Compound	Case	Method	Remark	Smallest bond length d(In–O) [angstrom]	In-O bond length (max) [angstrom]	Indium–chlorine bond distance to the adsorbate [angstrom]
pristine bixbyite-type In2O3(111)	surface In atom (bonded to 5 O, and to Cl of the adsorbate; 0.8 Å below the adsorbate-free surface's top heavy atom) beside reacted ZrCl4 (split into Cl3Zr (on In and O) and Cl (on In)), surface coverage 0.56 nm⁻²	r²SCAN+rVV10	other products may be lower	2.12	2.23	2.82